Formula  Space group  System  Theory  Result  lab value
24R-carborundum  -  +0.5% biaxial strain parallel to (0001)  GFN1-xTB (tight binding)  hole effective mass (harmonic mean over directions) 0.917 mₑ  unstrained SiC (6H, P63mc): hole mass = 1 m_e (single overall value)
marcasite-type ruthenium diarsenide  -  +1.5% [010] uniaxial strain, lateral dimensions fixed  HSE06+D3(BJ)-ATM  calculated bandgap energy 1.12 eV  unstrained RuAs2 (Pnnm): optical gap = 0.8 eV (300 K, direct, approximate)
TaMo3N4  P2/m  -  GGA-PBE  mean atomic volume 10.3 Å³ per atom  -
NaScZr₂O₆  Amm2  -  GGA-PBE  E_form -2.99 eV per atom  -
GaTaSe₄  P2/m  -  revPBE  calculated bandgap energy 0.00 eV  -
Ba2ZrGeO6  Amm2  on the lattice of Pb2ZrGeO6  GGA-PBEsol  average electron effective mass 0.40 mₑ  -
Ga₈P₃NAs₄  R3m  -0.75% biaxial strain parallel to (0001)  HSE  calculated bandgap energy 0.00 eV  -
NbP (niobium monophosphide)  I4₁md  +1.5% [001] uniaxial strain  GGA-PBE  strain energy 2.398 meV per atom; σ_uniaxial (tensile > 0) 3.158 GPa  -